DFT results

formula; case; theory; remark; density of states at the Fermi level in cation plane 13 [per eV per cation]; density of states at the Fermi level in cation plane 14 [per eV per cation]; density of states at the Fermi level in cation plane 15 [per eV per cation]; density of states at the Fermi level in cation plane 16 [per eV per cation]
a shorted capacitor of tetragonal (P4mm) KNbO3 (001) between Ir(001) electrodes; 16 cation planes thick, ending in NbO2 below and KO above, fcc Ir strained to fit the film, abrupt single-domain model, polarized toward the top interface, reached by spontaneous reversal from the opposite polarity, planes counted from the interface that the polarization points away from; r²SCAN+rVV10; not checked against measurements; 0.0046; 0.00038; 0.075; 0.050